{"compound": "LiTl2VBr6", "space_group": "C2/m, #12", "method": "r²SCAN+rVV10", "largest atomic moment [μB]": 1.80, "magnetisation [T]": 0.00}